Calculated properties

According to HSE06, the (001) surface of Cs2IrOCl5 [Cmcm] (8.6 Å film) has a surface energy of 0.1 J/m2. According to HSE06, Mg2CoWO6 [R3, rhombohedral] has a calculated widest gap near the Fermi level of 3.566 eV, a calculated gap between filled and empty levels of 3.566 eV and a largest spin moment on one atom of 2.656 μB. According to GAM, the (100) facet of Fe2Pd8Al [C2/m, monoclinic] (t_film = 13.2 Å) has a work function of 4.2 eV. According to GLLB-SC, Ga2SiS [I-42d, tetragonal] has a calculated band gap of 2.3 eV. At the PBEsol level, BaSr2Pd [Cmcm, orthorhombic] shows an energy of formation of -0.3 eV/atom. At the HSE06 level, a slab cut parallel to the (11-20) plane of Mn2FeCo (thickness ~7 Å, Ni replacing the outermost Mn atoms) shows a net moment of 2.5 μB/atom. At the r²SCAN+rVV10 level, MoOI2Cl2 [P1, triclinic] (remark: doubtful: the cell and its end members may not have kept one structure) shows an energy of mixing from MoOCl4 and MoOI4 in the I4 structure of -0.464 meV/atom. According to r²SCAN+rVV10, HfPd4Te5Se5 [P3m1, trigonal] has a density of states within about 0.4 eV of the Fermi level of 0.397 states/eV per atom.